At the HSE06 level, the oxygen vacancy (V_O) with adjacent lanthanum-for-hafnium substitution (2 La for 2 Hf) near the interface of amorphous In₂O₃ with amorphous HfO₂ (1.0 Å into the amorphous HfO2 from interface 1) (remark: one site in one model; a metastable level; involves a charge at which the stack's own anions bond to each other; this method missed its lab check) shows an E(+2/+1) − EV, with EV of amorphous In₂O₃ of 1.83 eV.